Simulation summary

According to rev-vdW-DF2, rhombohedral ordered Sn₀.₂Ge₀.₈S₀.₆Te₀.₄ (No. 160) (uniaxial strain ε = -4.5% along [11̄00]) has a lattice constant a of 3.908 Å, a lattice constant c of 52.62 Å, a density of 5.294 g/cm³, a mean distance to the nearest neighbour of 2.647 Å, a shortest distance from Te to its first shell of neighbours of 2.766 Å and a longest distance from Te to its first shell of neighbours of 3.215 Å. At the rev-vdW-DF2 level, monoclinic Al₂B₃N₄P (No. 8) shows a lattice constant a of 22.44 Å, a lattice constant b of 2.890 Å, a lattice constant c of 3.443 Å, a density of 2.588 g/cm³, a mean distance to the nearest neighbour of 1.543 Å and a β of the conventional cell of 94.61 °. At the GGA-PBE level, trigonal Al₆PAs₃Sb₂ (No. 156) (at p = 6 GPa) shows a lattice constant a of 4.015 Å, a lattice constant c of 19.92 Å, a density of 3.947 g/cm³, a mean distance to the nearest neighbour of 2.433 Å, a shortest distance from Al to its first shell of neighbours of 2.337 Å and a longest distance from Al to its first shell of neighbours of 2.614 Å. According to GGA-PBE, MoNbN2 (P-6m2) has a lattice constant a of 2.956 Å, a lattice constant c of 5.502 Å, a density of 8.647 g/cm³, a mean distance to the nearest neighbour of 2.184 Å, a shortest distance from Mo to its first shell of neighbours of 2.176 Å and a longest distance from Mo to its first shell of neighbours of 2.176 Å. At the GGA-PBEsol level, cubic Pt-Cu compound PtCu₃ (No. 221) shows a lattice constant a of 3.667 Å, a density of 12.99 g/cm³ and a mean distance to the nearest neighbour of 2.593 Å. Measurements on PtCu3 (Pm-3m) find a = 3.682 Å (ordered Cu3Au type). According to GGA-PBEsol, WSiC2 (I-42d) (+2% biaxial strain in the (001) plane) has a lattice constant a of 4.716 Å, a lattice constant c of 8.440 Å, a density of 8.349 g/cm³, a mean distance to the nearest neighbour of 1.939 Å, a shortest distance from Si to its first shell of neighbours of 1.902 Å and a longest distance from Si to its first shell of neighbours of 1.902 Å. At the r²SCAN level, orthorhombic ordered Ta₀.₅Nb₀.₅As (No. 44) shows a lattice constant a of 3.442 Å, a lattice constant b of 3.456 Å, a lattice constant c of 11.76 Å, a density of 10.06 g/cm³, a mean distance to the nearest neighbour of 2.618 Å and a shortest distance from Nb to its first shell of neighbours of 2.619 Å. According to GGA-PBEsol, monoclinic Sn₂CO₆ (No. 5) (remark: doubtful) has a lattice constant a of 7.715 Å and a lattice constant b of 4.628 Å. At the GGA-PBEsol level, orthorhombic W-Ag compound W₃Ag₂ (No. 69) (ε_biax = +1.2% in the (100) plane) shows a lattice constant a of 3.124 Å, a lattice constant b of 4.496 Å, a lattice constant c of 23.12 Å, a density of 15.69 g/cm³, a mean distance to the nearest neighbour of 2.717 Å and a shortest distance from Ag to its first shell of neighbours of 2.738 Å. At the GGA-PBE level, trigonal AuSbAsBr (No. 156) (at p = 2 GPa) shows a lattice constant a of 3.843 Å, a lattice constant c of 22.52 Å, a density of 8.192 g/cm³, a mean distance to the nearest neighbour of 2.796 Å and a mean distance from the Br site to its first shell of neighbours of 2.976 Å. According to r²SCAN, NaLaZr2O6 (Imm2) has a lattice constant a of 5.809 Å, a lattice constant b of 8.096 Å, a lattice constant c of 5.752 Å, a density of 5.406 g/cm³ and a mean distance to the nearest neighbour of 2.149 Å. At the GGA-PBEsol level, InAl3NAs3 (Cm) (+2% biaxial strain in the (001) plane) shows a lattice constant a of 7.934 Å, a lattice constant b of 7.874 Å, a lattice constant c of 6.506 Å, a density of 4.421 g/cm³, a mean distance to the nearest neighbour of 2.175 Å and a shortest distance from As to its first shell of neighbours of 2.444 Å. At the rev-vdW-DF2 level, hexagonal GaB₅N₃P₃ (No. 187) (at p = 1.5 GPa) shows a lattice constant a of 3.026 Å, a lattice constant c of 19.11 Å, a density of 2.835 g/cm³, a mean distance to the nearest neighbour of 1.750 Å, a shortest distance from Ga to its first shell of neighbours of 1.747 Å and a longest distance from Ga to its first shell of neighbours of 1.747 Å. According to GGA-PBE, monoclinic ordered Hf₀.₂₅Zr₀.₅Ti₀.₂₅Si (No. 6) has a lattice constant a of 5.239 Å, a lattice constant b of 3.764 Å, a lattice constant c of 6.881 Å, a density of 6.379 g/cm³, a mean distance to the nearest neighbour of 2.576 Å and a β of the conventional cell of 90.47 °. At the PBE+U level, tetragonal LaV₂F₁₁ (lanthanum vanadium fluoride) (No. 140) shows a lattice constant a of 8.807 Å and a lattice constant c of 10.69 Å. At the GGA-PBE level, Sn3SiGe2O12 (P2) shows a lattice constant a of 5.219 Å, a lattice constant b of 5.882 Å, a lattice constant c of 9.948 Å, a density of 3.926 g/cm³, a mean distance to the nearest neighbour of 1.778 Å and a β of the conventional cell of 92.69 °. At the GGA-PBEsol level, orthorhombic Ru-Cu-Ni compound Ru₂CuNi (No. 47) (ε_biax = -1.5% in the (001) plane) shows a lattice constant a of 2.526 Å, a lattice constant b of 3.678 Å, a lattice constant c of 5.220 Å, a density of 11.11 g/cm³, a mean distance to the nearest neighbour of 2.526 Å and a shortest distance from Cu to its first shell of neighbours of 2.526 Å. At the PBE+D3(BJ) level, monoclinic Bi₃SbTe₆ (No. 6) (ε_biax = +3% in the (001) plane) shows a lattice constant a of 7.778 Å, a lattice constant b of 4.486 Å, a lattice constant c of 10.08 Å, a density of 7.397 g/cm³, a mean distance to the nearest neighbour of 3.092 Å and a shortest distance from Sb to its first shell of neighbours of 3.001 Å. At the r²SCAN level, trigonal Hg₆S₂Se₃Te (No. 156) (ε_biax = -2% in the (0001) plane) shows a lattice constant a of 4.268 Å, a lattice constant c of 21.80 Å, a density of 7.881 g/cm³, a mean distance to the nearest neighbour of 2.617 Å, a shortest distance from Te to its first shell of neighbours of 2.779 Å and a longest distance from Te to its first shell of neighbours of 2.815 Å. At the GGA-PBEsol level, rhombohedral NaInCl₄ (sodium indium chloride) (No. 166) shows a lattice constant a of 4.888 Å, a lattice constant c of 20.56 Å, a density of 3.273 g/cm³, a mean distance to the nearest neighbour of 2.646 Å, a shortest distance from In to its first shell of neighbours of 2.410 Å and a longest distance from In to its first shell of neighbours of 2.410 Å. At the PBE+D3(BJ) level, 1T-PtSe₂ (ε_biax = +2.4% in the (0001) plane) shows a lattice constant a of 3.862 Å, a lattice constant c of 4.667 Å, a density of 9.723 g/cm³, a mean distance to the nearest neighbour of 2.547 Å, a shortest distance from Pt to its first shell of neighbours of 2.547 Å and a longest distance from Pt to its first shell of neighbours of 2.547 Å. When unstrained PtSe2 (P-3m1) is measured, the density is 9.53 g/cm³. When unstrained PtSe2 (trigonal, C6, P-3m1) is measured, a = 3.724, c = 5.062 Å. According to GGA-PBEsol, orthorhombic Ti-Nb compound TiNb (No. 25) has a lattice constant a of 2.712 Å, a lattice constant b of 4.660 Å, a lattice constant c of 8.138 Å, a density of 6.819 g/cm³ and a mean distance to the nearest neighbour of 2.697 Å. At the PBE+D3(BJ) level, orthorhombic ordered W₀.₅Mo₀.₅S₀.₅Se₁.₅ (No. 31) (ε_biax = -1% in the (010) plane) shows a lattice constant a of 3.212 Å, a lattice constant b of 12.67 Å, a lattice constant c of 5.558 Å, a density of 8.056 g/cm³, a mean distance to the nearest neighbour of 2.481 Å and a shortest distance from W to its first shell of neighbours of 2.520 Å. At the r²SCAN level, Ga5AlAs6 (P3m1) shows a lattice constant a of 4.011 Å, a lattice constant c of 19.63 Å, a density of 5.011 g/cm³ and a mean distance to the nearest neighbour of 2.453 Å. According to GGA-PBEsol, Ba2TiTaO6 (P4/mmm) (-2% biaxial strain in the (110) plane) has a lattice constant a of 5.696 Å, a lattice constant c of 3.964 Å, a density of 7.745 g/cm³, a mean distance to the nearest neighbour of 2.153 Å, a shortest distance from O to its first shell of neighbours of 1.977 Å and a longest distance from O to its first shell of neighbours of 2.068 Å. According to GGA-PBE, TiHfCN (R3m) (+1.2% uniaxial strain along [0001]) has a lattice constant a of 3.146 Å, a lattice constant c of 15.59 Å, a density of 9.412 g/cm³, a mean distance to the nearest neighbour of 2.212 Å, a shortest distance from Ti to its first shell of neighbours of 2.181 Å and a longest distance from Ti to its first shell of neighbours of 2.226 Å. At the GGA-PBEsol level, Hf2Ti3N5 (I4/mmm) shows a lattice constant a of 3.076 Å, a lattice constant c of 21.64 Å, a density of 9.253 g/cm³, a mean distance to the nearest neighbour of 2.099 Å, a shortest distance from Ti to its first shell of neighbours of 2.035 Å and a longest distance from Ti to its first shell of neighbours of 2.244 Å. At the GGA-PBEsol level, tetragonal Mn-Fe-Sn compound MnFe₂Sn (No. 123) (remark: doubtful) shows a lattice constant a of 4.034 Å and a lattice constant c of 6.290 Å. At the GGA-PBEsol level, monoclinic ordered In₀.₂₅Ga₀.₇₅P₀.₇₅As₀.₂₅ (No. 8) shows a lattice constant a of 13.10 Å, a lattice constant b of 3.956 Å, a lattice constant c of 6.876 Å, a density of 4.653 g/cm³, a mean distance to the nearest neighbour of 2.384 Å and a β of the conventional cell of 99.91 °. At the PBE+D3(BJ) level, 1T-SnSe₂ (No. 164) (ε_biax = -1.5% in the (0001) plane) shows a lattice constant a of 3.784 Å, a lattice constant c of 6.105 Å, a density of 6.069 g/cm³, a mean distance to the nearest neighbour of 2.716 Å, a shortest distance from Sn to its first shell of neighbours of 2.716 Å and a longest distance from Sn to its first shell of neighbours of 2.716 Å. In experiments on unstrained SnSe2 (P-3m1), a = 3.81, c = 6.14 Å (single crystal). In experiments on unstrained SnSe2 (trigonal, P-3m1), the density is 6.01 g/cm³. At the PBE+U level, Rb2MnFe3F10 (P-1) shows a lattice constant a of 6.578 Å, a lattice constant b of 7.276 Å and a lattice constant c of 7.480 Å. At the rev-vdW-DF2 level, Fe2PCl (P4mm) (-1% uniaxial strain along [110]) shows a lattice constant a of 3.421 Å, a lattice constant c of 5.689 Å, a density of 4.443 g/cm³, a mean distance to the nearest neighbour of 2.313 Å, a shortest distance from P to its first shell of neighbours of 2.283 Å and a longest distance from P to its first shell of neighbours of 2.283 Å.